Relaxed structures from a DFT study of interstitial H in amorphous In-Ga-Sn-Zn oxide (In:Ga:Sn:Zn = 2:1:1:2)

They can include metastable forms and reference structures, such as a clean host or a free molecule. Learned potentials proposed many of the starting structures, and made any amorphous part.

A periodic cell (Ga10HIn20O85Sn10Zn20, charge -1), relaxed in r2SCAN:
146
Lattice="12.1197 0 0 0 12.1197 0 0 0 12.1197" pbc="T T T"
In 1.326 2.994 0.177
O 6.902 7.056 0.182
Ga 8.818 7.174 0.152
O 9.014 9.164 0.332
Zn 2.129 12.11 0.262
O 4.587 5.302 0.448
Zn 0.142 6.761 0.463
O 11.399 3.107 0.597
Zn 5.559 8.3 0.631
O 4.67 11.899 0.729
Zn 4.819 1.801 0.923
H 6.931 0.871 0.959
O 2.089 6.971 1.17
Zn 8.237 2.907 1.539
O 2.287 10.435 1.531
O 6.751 1.542 1.654
O 6.782 4.495 1.676
O 11.753 8.281 1.726
Ga 0.418 9.995 1.796
O 9.595 1.314 1.891
O 9.23 6.79 1.905
O 10.985 11.044 1.933
O 1.88 3.853 2.003
Zn 2.73 8.552 1.952
Ga 9.428 9.964 2.022
O 7.834 10.84 2.007
Ga 11.08 3.999 2.134
Ga 4.91 4.448 2.051
O 11.869 5.662 2.333
O 4.734 8.883 2.256
Zn 4.229 10.877 2.265
O 4.404 2.779 2.587
O 1.189 0.941 2.666
O 9.325 4.096 2.714
Zn 1.881 5.733 2.713
Zn 7.868 5.699 2.822
Zn 8.029 0.399 2.9
Sn 10.811 7.231 3.146
In 11.118 0.788 3.187
O 4.155 5.69 3.187
Sn 1.541 2.743 3.596
O 11.598 2.951 3.648
O 9.725 9.023 3.584
O 0.758 10.097 3.744
O 6.79 7.127 3.85
Zn 5.144 1.486 3.902
Sn 4.806 7.661 3.917
O 2.741 7.924 3.856
O 4.139 11.898 3.89
O 7.136 1.331 4.359
O 9.387 11.92 4.385
In 1.902 11.92 4.456
O 1.797 4.573 4.594
O 9.635 6.402 4.616
In 9.724 4.186 4.79
O 7.524 4.636 4.785
O 12.067 7.512 4.763
Zn 8.336 8.065 4.795
O 11.933 0.14 5.021
In 3.851 4.598 5.049
In 10.698 10.382 5.063
O 2.186 1.829 5.239
Sn 1.49 8.827 5.213
O 4.877 2.843 5.332
O 5 9.022 5.421
Zn 6.802 3.029 5.539
O 4.805 6.38 5.581
Zn 4.684 10.907 5.553
Ga 6.659 6.025 5.673
Sn 8.32 0.617 5.929
O 2.598 10.512 5.913
O 9.383 2.607 6.124
O 11.248 4.81 6.202
O 9.549 8.964 6.222
In 10.78 7.085 6.428
O 0.031 9.713 6.354
O 7.448 7.421 6.535
O 7.16 11.05 6.451
Zn 11.616 0.88 6.732
In 1.129 4.164 6.65
O 2.213 7.604 6.666
Zn 4.161 7.929 6.771
O 4.452 0.107 7.024
O 6.914 1.65 6.96
Zn 4.022 2.068 6.969
O 3.225 4.245 7.055
O 9.838 0.035 7.198
O 6.328 4.975 7.269
O 0.045 2.548 7.631
In 7.977 9.323 7.55
In 10.299 3.732 7.82
O 9.677 6.124 7.951
In 2.843 11.268 8.097
O 0.546 11.845 8.123
O 11.767 7.863 8.229
Ga 12.104 9.921 8.161
In 6.251 12.001 8.231
O 1 5.498 8.291
Ga 1.48 7.374 8.356
Zn 7.035 2.827 8.489
O 5.069 3.002 8.527
Sn 4.591 5.029 8.463
In 7.692 6.077 8.505
O 4.291 7.076 8.458
O 1.744 9.506 8.739
O 2.65 1.201 8.829
O 8.501 3.961 8.983
O 4.8 10.24 9.03
O 7.851 10.751 9.099
O 7.455 8.038 9.176
O 10.609 10.202 9.19
Sn 9.462 12.003 9.218
O 7.899 1.2 9.322
Sn 0.662 1.31 9.423
Zn 10.72 6.695 9.48
O 10.741 1.436 9.71
O 10.958 4.562 9.815
In 5.494 8.26 9.79
Ga 0.743 4.749 9.928
O 6.059 5.661 9.882
O 5.305 0.714 10.039
O 3.388 4.643 10.03
In 3.887 2.459 10.181
O 1.298 3.036 10.162
O 1.613 7.255 10.217
Ga 9.398 3.972 10.668
O 2.82 11.121 10.786
In 2.103 9.176 10.851
Zn 7.095 1.549 11.046
Sn 4.788 11.173 10.961
In 10.669 9.55 11.185
O 10.551 7.346 11.274
O 9.713 11.555 11.276
O 5.87 3.062 11.444
O 8.517 5.381 11.446
O 3.992 8.097 11.357
O 0.545 0.86 11.548
In 3 6.148 11.501
O 6.082 9.707 11.45
O 8.834 2.592 11.725
O 1.023 5.16 11.697
Sn 6.46 5.061 11.768
O 0.432 9.833 11.903
In 10.55 1.236 12.043
In 7.693 11.053 11.984
O 3.105 1.873 12.05

A periodic cell (Ga10HIn20O85Sn10Zn20, charge -1), relaxed in HSE06:
146
Lattice="12.1197 0 0 0 12.1197 0 0 0 12.1197" pbc="T T T"
In 1.326 3.004 0.167
O 6.912 7.052 0.168
Ga 8.822 7.173 0.16
Zn 2.146 0.004 0.257
O 9.024 9.168 0.342
O 4.596 5.311 0.433
Zn 0.154 6.767 0.47
O 11.416 3.095 0.612
Zn 5.556 8.289 0.614
O 4.64 11.933 0.734
Zn 4.834 1.841 0.887
H 6.921 0.882 1.01
O 2.105 6.959 1.151
Zn 8.25 2.909 1.53
O 2.276 10.417 1.542
O 6.769 1.554 1.701
O 6.783 4.515 1.667
O 11.783 8.264 1.757
Ga 0.42 9.988 1.805
O 9.623 1.304 1.891
O 9.246 6.794 1.911
O 1.856 3.821 2.014
Ga 4.918 4.472 2.045
Zn 2.726 8.534 1.967
Ga 9.433 9.954 2.028
O 7.848 10.833 2.029
O 10.989 11.024 1.952
Ga 11.091 3.988 2.144
O 11.871 5.655 2.345
O 4.729 8.866 2.252
Zn 4.217 10.873 2.257
O 4.419 2.8 2.554
O 1.171 0.932 2.676
O 9.339 4.089 2.723
Zn 1.894 5.701 2.676
Zn 7.877 5.701 2.821
Zn 8.055 0.399 2.913
In 11.126 0.775 3.189
O 4.13 5.691 3.183
Sn 10.824 7.225 3.156
Sn 1.517 2.726 3.606
O 9.738 9.014 3.586
O 11.594 2.942 3.659
O 6.77 7.13 3.835
O 0.761 10.096 3.76
Zn 5.147 1.495 3.859
Sn 4.799 7.67 3.919
O 2.744 7.944 3.878
O 4.14 11.896 3.885
O 7.144 1.311 4.377
O 9.391 11.913 4.413
In 1.894 11.916 4.455
O 1.791 4.535 4.617
O 9.649 6.403 4.613
In 9.725 4.199 4.794
O 7.533 4.654 4.776
O 12.057 7.526 4.784
Zn 8.336 8.062 4.776
O 11.927 0.139 5.02
In 3.838 4.601 5.048
In 10.703 10.374 5.056
O 2.209 1.802 5.202
Sn 1.483 8.836 5.225
O 4.904 2.873 5.291
O 4.987 9.017 5.42
Zn 6.841 3.019 5.507
Zn 4.658 10.904 5.546
O 4.801 6.375 5.556
Ga 6.652 6.029 5.658
Sn 8.307 0.6 5.942
O 2.585 10.523 5.918
O 9.347 2.637 6.12
O 11.235 4.819 6.221
O 9.548 8.974 6.221
In 10.759 7.098 6.434
O 0.026 9.725 6.359
O 7.447 7.431 6.498
O 7.155 11.048 6.459
Zn 11.611 0.87 6.74
In 1.129 4.172 6.666
O 2.205 7.631 6.684
Zn 4.155 7.901 6.765
Zn 4.156 2.064 6.931
O 4.451 0.1 7.042
O 6.899 1.64 6.959
O 3.233 4.272 7.05
O 9.816 0.069 7.217
O 6.319 4.991 7.257
In 7.966 9.319 7.527
O 0.039 2.559 7.624
In 10.296 3.723 7.807
O 9.643 6.168 7.957
In 2.837 11.284 8.103
O 0.533 11.862 8.124
O 11.761 7.868 8.224
Ga 12.104 9.938 8.162
In 6.257 11.985 8.245
O 1.002 5.496 8.298
Ga 1.458 7.37 8.355
Zn 7.047 2.812 8.49
O 5.067 2.999 8.52
Sn 4.6 5.022 8.463
In 7.666 6.083 8.487
O 4.333 7.062 8.457
O 1.738 9.541 8.751
O 2.622 1.156 8.905
O 8.516 3.955 8.961
O 4.796 10.265 9.045
O 7.391 8.04 9.126
O 7.867 10.739 9.069
O 10.624 10.215 9.207
Sn 9.455 11.996 9.228
O 7.893 1.184 9.322
Sn 0.648 1.299 9.443
Zn 10.699 6.71 9.478
O 10.74 1.418 9.711
O 10.941 4.575 9.8
In 5.467 8.312 9.773
Ga 0.715 4.741 9.924
O 6.09 5.587 9.869
O 5.291 0.714 10.024
O 3.404 4.627 10.023
In 3.88 2.447 10.162
O 1.263 3.035 10.159
O 1.634 7.265 10.202
Ga 9.383 3.978 10.65
In 2.101 9.175 10.848
O 2.845 11.089 10.832
Sn 4.8 11.197 10.981
Zn 7.107 1.516 11.063
In 10.663 9.564 11.193
O 10.535 7.361 11.271
O 3.996 8.086 11.336
O 9.718 11.556 11.279
O 0.538 0.851 11.545
O 5.884 3.048 11.467
O 8.516 5.371 11.456
In 3.009 6.143 11.476
O 6.07 9.725 11.46
O 8.858 2.597 11.719
O 1.03 5.166 11.681
Sn 6.465 5.057 11.764
O 0.427 9.788 11.909
In 10.552 1.24 12.037
O 3.093 1.899 12.029
In 7.686 11.083 12.022

A periodic cell (Ga10HIn20O85Sn10Zn20, charge -1), relaxed in r2SCAN:
146
Lattice="12.1197 0 0 0 12.1197 0 0 0 12.1197" pbc="T T T"
In 7.683 11.137 0.128
In 1.435 3.034 0.242
Zn 2.219 0.06 0.26
O 6.937 7.11 0.309
Ga 8.891 7.158 0.27
O 4.618 5.383 0.514
Zn 0.15 6.738 0.523
O 9.019 9.165 0.452
Zn 5.56 8.366 0.613
O 11.525 3.04 0.714
O 4.359 11.746 0.743
O 6.974 0.99 0.75
Zn 5.025 1.541 0.826
O 2.027 10.213 0.981
O 2.091 7.049 1.233
Ga 0.209 9.991 1.364
Zn 8.314 2.922 1.455
O 6.862 4.398 1.61
O 9.599 1.325 1.823
O 11.789 8.291 1.82
Ga 4.96 4.327 1.999
O 9.227 6.792 2.039
O 10.959 11.04 1.996
O 2.045 3.839 2.114
Ga 9.426 9.929 2.127
Ga 11.118 3.997 2.188
Zn 2.464 8.69 2.226
O 7.804 10.798 2.18
O 4.65 8.848 2.271
O 4.714 2.584 2.413
O 11.911 5.648 2.435
Zn 4.502 10.775 2.353
Zn 7.986 0.515 2.726
O 1.219 0.935 2.653
O 9.357 4.082 2.739
Zn 7.83 5.654 2.821
Zn 1.948 5.779 2.763
In 11.139 0.775 3.15
O 4.273 5.525 3.217
Sn 10.846 7.239 3.221
O 1.403 9.981 3.563
Sn 1.519 2.709 3.66
O 11.598 2.912 3.702
O 9.745 9.044 3.699
O 6.77 7.099 3.824
Zn 5.066 1.453 3.949
O 2.728 7.616 3.944
Sn 4.788 7.576 3.888
O 4.252 11.811 3.918
O 7.116 1.422 4.195
O 9.367 12.013 4.311
In 1.996 11.841 4.443
O 1.76 4.513 4.686
O 9.659 6.428 4.7
In 9.73 4.247 4.821
O 7.51 4.649 4.767
O 12.069 7.55 4.822
Zn 8.34 8.028 4.772
O 11.964 0.034 4.958
In 3.812 4.598 5.09
O 2.247 1.712 5.223
Sn 1.523 8.826 5.238
O 4.804 2.819 5.334
In 10.507 10.506 5.28
Zn 6.718 3.065 5.449
O 4.965 8.975 5.384
O 4.794 6.353 5.606
Zn 4.866 10.897 5.63
Ga 6.638 6.015 5.673
Sn 8.29 0.716 5.816
O 2.655 10.495 6.013
O 9.386 2.663 6.117
O 11.239 4.885 6.267
O 9.487 9.011 6.326
O 0.014 9.75 6.309
O 7.039 11.135 6.295
In 10.782 7.171 6.515
O 7.461 7.415 6.472
Zn 11.722 0.92 6.643
In 1.109 4.31 6.741
O 2.136 7.599 6.706
Zn 4.079 7.907 6.72
O 6.924 1.72 6.89
Zn 3.869 2.076 7.018
O 4.486 0.138 7.067
O 9.822 0.093 7.06
O 3.206 4.243 7.101
O 6.326 5.008 7.312
In 7.776 9.41 7.429
O 0.068 2.584 7.603
In 10.312 3.764 7.841
O 9.674 6.206 8.025
O 0.648 11.929 8.041
Ga 0.014 10 8.133
In 2.856 11.282 8.106
In 6.24 0.036 8.264
O 11.764 7.961 8.31
Zn 7.033 2.958 8.395
O 1.041 5.589 8.406
O 4.093 7.055 8.427
O 5.076 3.018 8.526
Sn 4.563 5.049 8.493
In 7.681 6.197 8.496
Ga 1.502 7.474 8.468
O 2.717 1.317 8.775
O 1.726 9.526 8.769
O 7.823 10.874 8.932
O 8.503 4.037 8.965
O 7.176 8.165 8.988
O 4.774 10.246 9.034
Sn 9.421 0.001 9.123
O 10.674 10.521 9.089
O 7.856 1.316 9.319
Sn 0.71 1.349 9.4
Zn 10.628 6.878 9.598
O 10.763 1.462 9.674
In 5.305 8.224 9.708
O 10.986 4.576 9.81
H 9.322 8.284 9.833
O 6.013 5.851 9.881
Ga 0.743 4.783 10.007
O 3.425 4.693 10.104
O 5.382 0.684 10.213
In 3.945 2.513 10.216
O 1.301 3.058 10.204
O 1.639 7.363 10.346
Ga 9.408 4.114 10.634
O 2.728 11.238 10.607
In 10.264 9.434 10.856
Sn 4.674 11.107 10.929
In 1.911 9.329 10.982
Zn 7.182 1.833 11.051
O 9.423 11.676 11.229
O 5.892 3.251 11.328
O 8.471 5.475 11.399
O 4.048 8.244 11.374
O 0.568 0.844 11.512
O 10.654 7.081 11.546
In 3.014 6.249 11.582
O 12.094 9.828 11.617
O 6.16 9.937 11.576
O 8.967 2.711 11.693
O 1.114 5.144 11.77
Sn 6.448 5.185 11.754
In 10.597 1.267 11.959
O 3.197 1.905 12.067

A periodic cell (Ga10HIn20O85Sn10Zn20, charge -1), relaxed in HSE06:
146
Lattice="12.1197 0 0 0 12.1197 0 0 0 12.1197" pbc="T T T"
In 7.689 11.148 0.141
Zn 2.216 0.061 0.246
In 1.442 3.054 0.236
O 6.952 7.106 0.309
Ga 8.901 7.156 0.272
O 4.627 5.382 0.506
Zn 0.15 6.73 0.53
O 9.033 9.167 0.459
Zn 5.566 8.361 0.607
O 6.978 0.979 0.743
O 11.548 3.032 0.734
O 4.338 11.751 0.742
Zn 5.022 1.538 0.822
O 2 10.195 0.972
O 2.1 7.035 1.216
Ga 0.188 9.976 1.335
Zn 8.351 2.953 1.448
O 6.872 4.412 1.603
O 9.618 1.326 1.822
O 11.813 8.28 1.843
Ga 4.978 4.334 1.994
O 9.241 6.799 2.043
O 10.963 11.024 2.005
O 2.025 3.819 2.127
Ga 9.428 9.923 2.13
Ga 11.14 3.989 2.208
Zn 2.444 8.674 2.23
O 7.819 10.802 2.18
O 4.641 8.837 2.272
O 4.738 2.592 2.402
O 11.915 5.648 2.449
Zn 4.502 10.768 2.35
Zn 8.009 0.515 2.732
O 1.204 0.928 2.662
Zn 1.974 5.766 2.743
O 9.381 4.086 2.755
Zn 7.834 5.667 2.82
In 11.148 0.766 3.147
O 4.255 5.51 3.214
Sn 10.854 7.235 3.23
O 1.433 9.973 3.587
Sn 1.508 2.691 3.665
O 11.604 2.897 3.711
O 9.749 9.037 3.696
O 6.746 7.096 3.815
Zn 5.056 1.457 3.947
Sn 4.771 7.571 3.883
O 4.252 11.807 3.914
O 2.719 7.603 3.951
O 7.122 1.405 4.206
O 9.373 12.004 4.329
In 1.992 11.834 4.444
O 1.759 4.473 4.714
O 9.667 6.428 4.699
In 9.717 4.259 4.835
O 7.511 4.658 4.772
O 12.05 7.572 4.842
Zn 8.334 8.024 4.76
O 11.96 0.028 4.951
In 3.804 4.587 5.094
O 2.273 1.69 5.188
Sn 1.518 8.83 5.249
O 4.819 2.83 5.333
In 10.515 10.491 5.261
Zn 6.74 3.05 5.435
O 4.939 8.963 5.367
O 4.788 6.339 5.583
Zn 4.82 10.886 5.631
Ga 6.629 6.022 5.665
Sn 8.281 0.692 5.822
O 2.649 10.506 6.029
O 9.37 2.674 6.11
O 11.218 4.889 6.299
O 9.488 9.022 6.321
O 0.017 9.773 6.308
O 7.049 11.128 6.307
O 7.45 7.428 6.449
In 10.758 7.174 6.524
Zn 11.719 0.9 6.649
O 2.127 7.621 6.718
Zn 4.07 7.879 6.705
In 1.104 4.318 6.753
O 6.931 1.704 6.893
Zn 3.91 2.079 7.025
O 4.49 0.13 7.093
O 9.809 0.12 7.073
O 3.208 4.252 7.106
O 6.317 5.025 7.31
In 7.792 9.415 7.429
O 0.074 2.585 7.593
In 10.316 3.717 7.833
O 9.641 6.27 8.046
Ga 0.008 10.013 8.131
In 2.85 11.292 8.118
O 0.648 11.942 8.054
In 6.246 0.029 8.272
O 11.758 7.972 8.304
Zn 7.042 2.949 8.392
O 1.047 5.594 8.411
O 4.121 7.039 8.415
O 5.08 3.022 8.528
Sn 4.569 5.045 8.495
In 7.66 6.211 8.479
Ga 1.482 7.484 8.469
O 2.71 1.31 8.806
O 1.712 9.546 8.774
O 8.52 4.033 8.935
O 7.831 10.882 8.921
O 7.147 8.173 8.957
Sn 9.416 0.012 9.122
O 4.768 10.247 9.056
O 10.671 10.54 9.088
O 7.853 1.311 9.33
Sn 0.708 1.349 9.407
Zn 10.613 6.906 9.604
O 10.763 1.459 9.664
In 5.289 8.232 9.687
O 10.977 4.567 9.785
O 6.028 5.839 9.875
H 9.289 8.322 9.867
Ga 0.72 4.777 10
O 3.444 4.684 10.104
O 5.377 0.68 10.211
In 3.958 2.512 10.215
O 1.274 3.058 10.208
O 1.67 7.38 10.335
Ga 9.398 4.126 10.608
O 2.739 11.218 10.621
In 10.241 9.47 10.852
Sn 4.679 11.114 10.936
In 1.902 9.333 10.977
Zn 7.195 1.842 11.065
O 9.417 11.687 11.23
O 5.907 3.263 11.325
O 8.467 5.467 11.4
O 4.074 8.221 11.363
O 0.554 0.83 11.491
O 10.65 7.065 11.549
In 3.024 6.247 11.567
O 12.078 9.796 11.602
O 6.158 9.968 11.604
O 8.992 2.725 11.688
O 1.121 5.149 11.75
Sn 6.452 5.194 11.748
In 10.604 1.285 11.949
O 3.186 1.921 12.053

A periodic cell (Ga10HIn20O85Sn10Zn20, charge -1), relaxed in r2SCAN:
146
Lattice="12.1197 0 0 0 12.1197 0 0 0 12.1197" pbc="T T T"
Ga 8.854 7.24 0.082
In 1.407 3.001 0.211
In 7.567 11.205 0.197
Zn 2.067 0.005 0.3
O 6.936 7.093 0.34
Zn 0.194 6.788 0.432
O 9.05 9.205 0.431
O 4.619 5.388 0.47
Zn 5.589 8.405 0.476
O 11.481 3.07 0.639
O 7.055 1.138 0.814
Zn 5.043 1.584 0.821
O 4.797 11.729 0.753
O 2.148 6.984 1.159
Zn 8.218 2.886 1.435
O 2.316 10.432 1.509
O 6.841 4.455 1.635
O 11.89 8.295 1.802
Ga 0.449 10.032 1.837
O 9.61 1.352 1.868
O 9.279 6.836 1.894
O 11.003 11.085 1.936
Ga 4.952 4.406 2.005
Zn 2.76 8.547 1.991
O 2.05 3.8 2.06
Ga 11.052 4.006 2.111
Ga 9.476 9.984 2.095
O 4.792 8.861 2.224
O 7.847 10.817 2.2
O 11.906 5.639 2.326
Zn 4.191 10.837 2.309
O 4.704 2.652 2.382
Zn 1.889 5.697 2.637
O 1.177 0.961 2.717
O 9.308 4.1 2.698
Zn 7.998 0.528 2.771
Zn 7.905 5.722 2.751
Sn 10.867 7.236 3.137
In 11.108 0.789 3.197
O 4.254 5.658 3.187
O 9.832 9.061 3.631
Sn 1.48 2.767 3.651
O 11.562 2.972 3.655
O 0.874 10.155 3.742
Zn 5.062 1.477 3.883
Sn 4.873 7.696 3.921
O 2.818 7.97 3.898
O 4.119 11.886 3.916
O 6.864 7.148 3.954
O 7.097 1.441 4.207
O 9.334 12.003 4.347
In 1.888 11.94 4.518
O 1.766 4.602 4.605
O 9.668 6.432 4.628
Zn 8.41 8.065 4.696
In 9.742 4.199 4.778
O 7.564 4.672 4.821
O 12.094 7.5 4.767
In 3.81 4.69 5.046
O 11.883 0.144 5.057
O 4.799 2.896 5.223
Sn 1.457 8.863 5.205
O 2.144 1.851 5.293
In 10.518 10.493 5.254
Zn 6.704 3.097 5.432
O 5.093 9.041 5.491
O 4.842 6.411 5.6
Zn 4.807 10.977 5.58
Ga 6.688 6.018 5.756
Sn 8.277 0.74 5.852
O 2.585 10.519 5.959
O 9.456 2.592 6.107
O 11.281 4.828 6.167
O 9.312 9.002 6.203
O 6.935 11.233 6.282
In 10.804 7.127 6.442
O 12.036 9.671 6.363
O 2.149 7.634 6.638
Zn 11.524 0.957 6.741
In 1.121 4.179 6.684
Zn 4.087 7.918 6.746
O 7.389 7.324 6.834
O 6.903 1.77 6.885
Zn 3.94 2.149 6.901
O 4.41 0.232 6.999
O 3.218 4.206 7.041
O 9.747 12.095 7.129
In 7.49 9.4 7.235
O 6.323 4.928 7.33
O 0.002 2.579 7.676
In 10.304 3.855 7.819
O 9.724 6.08 7.921
In 2.791 11.316 8.045
O 0.518 11.86 8.079
Ga 12.094 9.922 8.185
In 6.165 0.02 8.254
O 1.046 5.503 8.333
O 11.778 7.882 8.259
Zn 7.011 2.941 8.414
O 3.949 6.977 8.437
Ga 1.545 7.368 8.392
O 5.031 2.964 8.523
Sn 4.567 5.01 8.478
In 7.755 6.139 8.612
O 1.73 9.516 8.756
O 2.62 1.189 8.892
O 7.771 10.659 8.896
O 8.502 3.99 9.007
O 4.656 10.447 8.979
Sn 9.364 11.934 9.183
O 7.811 1.161 9.292
O 10.647 10.274 9.297
Sn 0.632 1.296 9.435
Zn 10.622 6.878 9.528
In 5.389 8.332 9.453
O 10.704 1.306 9.702
O 10.978 4.622 9.83
H 8.223 8.599 9.812
O 6.048 5.876 9.858
Ga 0.745 4.761 9.973
O 8.567 7.711 10.005
O 3.424 4.617 10.077
O 5.375 0.727 10.234
In 3.891 2.442 10.211
O 1.263 3.025 10.194
O 1.605 7.283 10.282
Ga 9.442 4.066 10.67
O 2.738 11.159 10.84
In 2.035 9.221 10.881
Sn 4.693 11.132 10.944
Zn 7.167 1.828 11.006
O 4.053 8.261 11.247
O 5.917 3.274 11.299
In 10.633 9.579 11.26
O 9.386 11.628 11.301
O 10.748 7.353 11.415
O 6.24 9.914 11.398
O 8.536 5.415 11.486
In 3.057 6.208 11.473
O 0.507 0.848 11.554
O 8.947 2.655 11.673
O 1.119 5.137 11.735
Sn 6.475 5.193 11.759
O 0.391 9.932 11.945
In 10.548 1.234 12.004
O 3.161 1.805 12.088

A periodic cell (Ga10HIn20O85Sn10Zn20, charge -1), relaxed in HSE06:
146
Lattice="12.1197 0 0 0 12.1197 0 0 0 12.1197" pbc="T T T"
Ga 8.868 7.225 0.091
In 1.394 3.034 0.193
In 7.646 11.191 0.192
Zn 2.159 0.048 0.299
O 6.948 7.101 0.301
Zn 0.197 6.805 0.434
O 9.074 9.205 0.419
O 4.633 5.406 0.458
Zn 5.584 8.398 0.471
O 11.484 3.075 0.647
O 4.559 11.838 0.746
O 7.052 1.076 0.794
Zn 5.052 1.65 0.783
O 2.155 6.971 1.139
Zn 8.244 2.895 1.424
O 2.3 10.385 1.502
O 6.851 4.473 1.633
O 11.899 8.286 1.831
Ga 0.455 10.024 1.836
O 9.622 1.34 1.867
O 9.287 6.849 1.906
Ga 4.967 4.428 1.998
Zn 2.748 8.521 2.014
O 11.013 11.065 1.957
O 2.012 3.772 2.072
Ga 11.067 4.001 2.127
Ga 9.497 9.956 2.099
O 4.783 8.851 2.231
O 7.879 10.8 2.193
O 11.905 5.639 2.344
Zn 4.168 10.83 2.304
O 4.727 2.678 2.373
Zn 1.898 5.671 2.603
O 1.159 0.949 2.734
O 9.324 4.097 2.706
Zn 8.011 0.505 2.778
Zn 7.917 5.723 2.761
In 11.109 0.774 3.2
O 4.229 5.653 3.181
Sn 10.873 7.232 3.152
O 9.835 9.049 3.643
Sn 1.46 2.746 3.661
O 11.557 2.955 3.66
O 0.897 10.149 3.753
Zn 5.047 1.478 3.865
O 6.844 7.153 3.947
Sn 4.862 7.699 3.923
O 2.814 7.968 3.922
O 4.115 11.877 3.918
O 7.096 1.411 4.213
O 9.331 11.995 4.374
In 1.877 11.932 4.524
O 1.764 4.559 4.63
O 9.674 6.426 4.625
Zn 8.404 8.054 4.715
In 9.736 4.201 4.781
O 7.562 4.678 4.807
O 12.08 7.519 4.789
In 3.799 4.679 5.041
O 11.87 0.136 5.057
O 4.81 2.906 5.21
Sn 1.453 8.872 5.22
O 2.157 1.822 5.266
In 10.514 10.481 5.251
Zn 6.725 3.078 5.399
O 5.066 9.034 5.476
O 4.832 6.397 5.573
Zn 4.758 10.964 5.591
Ga 6.675 6.017 5.736
Sn 8.27 0.726 5.867
O 2.575 10.532 5.979
O 9.419 2.613 6.105
O 11.28 4.824 6.163
O 9.313 9.011 6.214
O 6.954 11.222 6.333
In 10.794 7.113 6.44
O 12.038 9.697 6.365
In 1.122 4.182 6.698
O 2.137 7.657 6.659
Zn 4.079 7.893 6.731
Zn 11.533 0.944 6.753
O 7.392 7.332 6.792
O 6.898 1.759 6.878
Zn 3.995 2.154 6.893
O 4.413 0.225 7.025
O 3.224 4.211 7.041
O 9.738 0.002 7.149
O 6.319 4.939 7.311
In 7.516 9.395 7.277
O 12.111 2.591 7.668
In 10.299 3.859 7.804
O 9.699 6.066 7.89
In 2.792 11.33 8.072
O 0.52 11.878 8.095
O 11.753 7.886 8.248
Ga 12.092 9.944 8.182
In 6.171 0 8.27
O 1.039 5.511 8.329
Zn 7.024 2.929 8.4
O 4.009 6.969 8.424
Ga 1.503 7.383 8.39
O 5.042 2.978 8.525
Sn 4.581 5.013 8.472
In 7.735 6.137 8.573
O 1.714 9.535 8.76
O 2.608 1.191 8.92
O 7.799 10.653 8.931
O 8.51 3.981 8.995
O 4.66 10.475 9.011
Sn 9.372 11.94 9.19
O 7.808 1.146 9.295
O 10.653 10.282 9.301
In 5.4 8.362 9.429
Sn 0.631 1.297 9.455
Zn 10.585 6.879 9.513
O 10.713 1.297 9.711
O 10.957 4.644 9.818
O 6.082 5.8 9.847
H 8.238 8.556 9.786
Ga 0.717 4.771 9.962
O 8.582 7.671 9.97
O 3.436 4.622 10.063
O 5.368 0.746 10.229
In 3.887 2.46 10.189
O 1.218 3.04 10.183
O 1.63 7.298 10.265
Ga 9.429 4.066 10.656
O 2.733 11.156 10.823
In 2.047 9.227 10.876
Zn 7.175 1.82 11.013
Sn 4.681 11.177 10.964
O 4.067 8.259 11.224
In 10.648 9.567 11.246
O 9.424 11.636 11.301
O 5.925 3.26 11.353
In 3.067 6.212 11.449
O 10.741 7.354 11.413
O 8.542 5.394 11.517
O 6.199 10 11.505
O 0.524 0.847 11.556
O 8.962 2.649 11.668
O 1.12 5.153 11.713
Sn 6.485 5.192 11.755
O 0.39 9.877 11.942
In 10.571 1.245 12.002
O 3.146 1.899 12.054
